Computed values

Within r²SCAN, Ga2Co3Mn3 (space group Pmmm, #47) is found to have an energy cost of the most favourable interchange of two atoms of different species of -0.02 eV. Al2Bi2Ca3O3 (space group R32, #155) (elements: metals) was studied in r²SCAN, where its energy cost of the most favourable interchange of two atoms of different species equals 3.56 eV. Within r2SCAN+rVV10, In2SbSe2 (space group C2/m, #12) is found to have an energy cost of the most favourable interchange of two atoms of different species of 2.17 eV. Within r²SCAN, full-Heusler Fe2TiGe (space group Fm-3m) (elements: metals) is found to have an energy cost of the most favourable interchange of two atoms of different species of 2.07 eV. HfRbAsS (space group P21/m, #11) (elements: metals) was studied in r²SCAN, where its energy cost of the most favourable interchange of two atoms of different species equals 4.65 eV. Be2Co5FeTa2 (space group P4/mbm, #127) (elements: metals) was studied in r²SCAN, where its energy cost of the most favourable interchange of two atoms of different species equals 0.95 eV. CoCaB2 (space group Pnma, #62) (elements: metals) was studied in r²SCAN, where its energy cost of the most favourable interchange of two atoms of different species equals 1.59 eV. Within r²SCAN, Co14Th2B (space group P42/mnm, #136) (elements: metals) is found to have an energy cost of the most favourable interchange of two atoms of different species of 1.73 eV. ZrSb2 (space group Pnma) (elements: metals) was studied in r²SCAN, where its energy cost of the most favourable interchange of two atoms of different species equals 2.73 eV. Within r²SCAN, CoY (space group Pnma, #62) (remark: another defect is cheaper) is found to have an energy cost of the most favourable interchange of two atoms of different species of 3.13 eV. Within r²SCAN, Al3Co5 (space group Cmmm, #65) is found to have an energy cost of the most favourable interchange of two atoms of different species of 0.05 eV. Ga3ScY (space group Cmcm, #63) was studied in r²SCAN, where its energy cost of the most favourable interchange of two atoms of different species equals 0.57 eV.